DFT results

Formula & Symmetry & Case & Functional & Remark & Result \\
\hline
I-adatom-covered C49-TiSi$_2$(021) (Si-terminated, axes a < c < b) & - & slab cell with a surface area of 1.36 nm² & rev-vdW-DF2 & the surface itself rearranges & work function at an adsorbate density of 8.8 nm⁻² 5.02 eV; mean Bader charge per adsorbate at 8.8 per nm² -0.37 e \\
an adlayer of atomic N on Si-terminated Mo5Si3(110) & - & 1.01 nm² cell & rev-vdW-DF2 & the surface itself rearranges & work function at an adsorbate density of 14.9 nm⁻² 5.43 eV; mean Bader charge per adsorbate at 14.9 per nm² -1.95 e; work function at an adsorbate density of 17.9 nm⁻² 5.71 eV; mean Bader charge per adsorbate at 17.9 per nm² -1.84 e \\
O adsorbed on clean Ru(0001), coverage 23.8 nm⁻² & - & 0.76 nm² slab cell & rev-vdW-DF2//r2SCAN+rVV10 & a rebuilt layer, which a real surface needn't reach; r2SCAN+rVV10 missed its lab check on level shifts; r2SCAN+rVV10's magnetism here may be an artefact & work function (WF) 6.29 eV; ΔΦ relative to the unmodified surface 1.05 eV \\
Mo & Im-3m & free-standing 1.18 nm thick (111) film, 13 atomic layers & RPBE on rescaled r2SCAN geometries & this method missed its lab check on elements' work functions & WF 3.74 eV \\